Simulation summary

Ni3Si (space group #221), Ar interstitial migration, in its equilibrium configuration Ar kicks out a host Si atom and occupies its site by PBEsol on rescaled r2SCAN geometries (remark: not checked against measurements; the lowest interstitial has a host atom off its site, which may take a high barrier to reach; in the undisturbed crystal it would dissolve less, bind to vacancies more strongly and perhaps move faster; the small cell strains the interstitial, raising its energy; the small cell strains the saddle, raising its energy; reaching this path from the most stable site may cost more) -> Em (3D diffusion, without ZPE) 0.42 eV, activation energy for three-dimensional migration including r2SCAN zero-point energy 0.41 eV
TiSi2 (space group Cmcm), C migration by the interstitial mechanism by r2SCAN+rVV10 on rescaled r2SCAN geometries (remark: not checked against measurements) -> Em (3D diffusion, without ZPE) 1.98 eV, activation energy for three-dimensional migration including r2SCAN zero-point energy 1.93 eV
B2Zr (space group #191), Cl interstitial migration by RPBE on rescaled r2SCAN geometries (remark: not checked against measurements) -> Em (3D diffusion, without ZPE) 1.06 eV, activation energy for three-dimensional migration including r2SCAN zero-point energy 1.03 eV
MoN (space group #62), O interstitial migration, in its equilibrium configuration O kicks out a host N atom and occupies its site by r2SCAN (remark: not checked against measurements; the lowest interstitial has a host atom off its site, which may take a high barrier to reach; in the undisturbed crystal it would dissolve less, bind to vacancies much more strongly and perhaps move faster; the small cell strains the saddle, raising its energy; one hop wasn't confirmed by a DFT saddle, so a barrier may be higher; a lower path may have been missed; reaching this path from the most stable site may cost more) -> Em (3D diffusion, without ZPE) 3.18 eV, ZPE-corrected migration barrier for 3D diffusion 3.21 eV
Al3Ti (space group #139), Br interstitial migration, in its equilibrium configuration Br kicks out a host Al atom and occupies its site by RPBE on rescaled r2SCAN geometries (remark: not checked against measurements) -> Em (3D diffusion, without ZPE) 1.20 eV, activation energy for three-dimensional migration including r2SCAN zero-point energy 1.20 eV
Al3Nb (space group #139), Cl interstitial migration by r2SCAN+rVV10 on rescaled r2SCAN geometries (remark: not checked against measurements) -> Em (3D diffusion, without ZPE) 1.13 eV, activation energy for three-dimensional migration including r2SCAN zero-point energy 1.12 eV
W (space group Pm-3n), Br migration by the interstitial mechanism by r2SCAN+rVV10 on rescaled r2SCAN geometries (remark: not checked against measurements; the small cell strains the saddle, raising its energy) -> Em (3D diffusion, without ZPE) 0.77 eV, activation energy for three-dimensional migration including r2SCAN zero-point energy 0.76 eV
HfN (space group Fm-3m), Ar migration by the interstitial mechanism, at rest Ar takes a site of N and pushes that atom out by r2SCAN+rVV10 on rescaled r2SCAN geometries (remark: not checked against measurements; the small cell strains the interstitial, raising its energy; the small cell strains the saddle, raising its energy) -> Em (3D diffusion, without ZPE) 2.16 eV, activation energy for three-dimensional migration including r2SCAN zero-point energy 2.14 eV